We ran DFT (r2SCAN) on Nb9Mo (P21/m) and found that its Drude plasma energy ħΩ_p is 5.42 eV, its √⟨v_F²⟩ is 4.00 ×10⁵ m/s, its electrical resistivity times electron MFP is 7.52 ×10⁻¹⁶ Ω m², its lowest free-carrier plasma energy is 5.27 eV, its largest intraband plasma frequency is 5.55 eV and its ρλ along the most favorable axis is 7.23 ×10⁻¹⁶ Ω m².
When orthorhombic Mn2P4O13 (C222_1, #20) is calculated with r²SCAN+U, the EFG tensor eigenvalue Vzz for Mn is -2.64 ×10²¹ V/m², the quadrupole asymmetry parameter for manganese is 0.30, the absolute value of the nuclear quadrupole coupling constant of manganese is 21.1 MHz and the highest pure quadrupole resonance frequency of manganese is 6.22 MHz.